First-principles data

With optB88-vdW, we obtain for LaIrIn2 [Cmcm] an atomic volume of 23.7 Å³/atom.
With DFT-r2SCAN, we obtain for La3LuNa4O4 [I4mm] a formation energy of -2.03 eV per atom.
With DFT-r2SCAN, we obtain for CdZn3S4 [P-43m] an atomic volume of 20.9 Å³/atom.
Calculations on Ba2CrSbO6 [Fm-3m] (+0.75% (111) biaxial strain) with TASK yield a magnetic moment of 0.30 Bohr magnetons per atom.
With SevenNet-l3i5 (machine-learned potential), we obtain for LiZrPdIn [F-43m] a longitudinal wave speed cL in a polycrystal of 4.340 km/s, a shear sound speed (polycrystalline) of 1.850 km/s and a Debye temperature from elastic constants of 239.2 K.
With DFT-HSE06, we obtain for AgIr7 [P4/mmm] (-1.5% (110) biaxial strain) an atomic volume of 14.1 Å³/atom.
With DFT-r2SCAN, we obtain for BaPtAl2 [R3m] an atomic volume of 25.5 Å³/atom.
With r2SCAN+rVV10, we obtain for MgCu2B2 [I4/mmm] a density of states N(E) averaged over approximately EF ± 0.2 eV of 0.325 states/eV per atom.